Computed values

Calculations on Na2ScSbS4 in P2/m with LDA yield a ΔH_f of -1.3 eV/atom.
With vdW-DF2, we obtain for CdZn4Se5 in R3m (-2.25% biaxial strain in the (0001) plane) a strain energy per atom of 8.314 meV per atom and a direction-averaged in-plane stress σ_ip (positive for tension) of -2.203 GPa.
With PET-OMat-S (machine-learned potential), we obtain for IrPb in Cmcm a highest zone-center phonon frequency of the computed cell of 156.7 cm^-1.
With r²SCAN, we obtain for ordered Cs₂S₀.₅Se₀.₅ in R3̄m a ΔH_f of -1.3 eV/atom.
Calculations on ScGaAlN₃ in I4mm (5 GPa) with PET-OMat-S (machine-learned potential) yield a volume per atom of 10 Å³ per atom.
With Stillinger-Weber (force field), we obtain for ordered CdSe₀.₂₅S₀.₇₅ in Amm2 an energy of mixing ΔE_mix (reference states: CdS and CdSe, both in space group P42/mnm) of 3.412 meV per atom.
Calculations on MnCuZn₆ in P4/mmm (-1% biaxial strain parallel to (001)) with HSE06 yield a magnetic moment per atom of 0.5 Bohr magnetons per atom.
Calculations on HfV₃ in Fm3̄m with HSE06 yield a ΔH_f of 0.2 eV/atom.
Calculations on CuScS₂ in I4̄2d with PBEsol yield an ε(0) of 11.
Calculations on FrNiH in Cmcm with BEEF-vdW yield a Θ_D (elastic) of 113.4 K.
With TM, we obtain for Ba₂IrNiO₆ in Fm3̄m a magnetic moment per atom of 0.5 Bohr magnetons per atom.
With SCAN, we obtain for ordered ZnS₀.₅Te₀.₅ in P4̄m2 a volume per atom of 23 Å³ per atom.
Calculations on ordered Sr₂.₅Ca₀.₅MgAg₂ in I4/mmm with SevenNet-l3i5 (machine-learned potential) yield an elastic tensor component C44 of 14.08 GPa, a Voigt-Reuss-Hill Poisson ratio ν_VRH of 0.278, a longitudinal sound speed in the polycrystalline material of 3.161 km/s, a transverse wave speed c_T in a polycrystalline solid of 1.754 km/s and a Θ_D (elastic) of 182.6 K.
With CAM-B3LYP, we obtain for AuCuSb2Se4 in I-4 a volume per atom of 30 Å³ per atom.
Calculations on KAlSe₂ in R3̄m with r²SCAN yield a volume per atom of 24 Å³ per atom.
Calculations on Zr₂InMg in P4/mmm with HSE06 yield an elastic tensor component C13 of 60.99 GPa, an elastic tensor component C33 of 99.54 GPa, an elastic tensor component C44 of 70.37 GPa and a Voigt-Reuss-Hill Poisson ratio ν_VRH of 0.298.
Calculations on FrCdICl2 in P4/mmm with LDA+SOC yield an incompressibility of 36 GPa.
Calculations on Ba2GeTe4 in P21/m with PBEsol yield a volume per atom of 37 Å³ per atom.
With PBEsol, we obtain for ordered BaPdSi₀.₅Ge₂.₅ in Amm2 a longitudinal sound speed in the polycrystalline material of 4.479 km/s, a transverse wave speed c_T in a polycrystalline solid of 2.512 km/s and a Θ_D (elastic) of 302.7 K.
With r²SCAN, we obtain for Cd2Si2PSbAs2 in C2 a calculated VBM–CBM gap of 0.9 eV.
Calculations on Y₃Au₂Si in P4/mmm with HSE06 (remark: doubtful: it includes the strain energy of another functional's geometry) yield a ΔH_f of -0.8 eV/atom.
With DD-r2SCANH, we obtain for AuPSeS in P1 a calculated VBM–CBM gap of 1.1 eV.
With r²SCAN, we obtain for Sc₂YN₃ in P2₁/m a volume per atom of 13 Å³ per atom.
With HSE06, we obtain for cubic Laves phase TiCo₂ a lowest ω_opt(Γ) (< 0 if imaginary) of -77.67 cm^-1.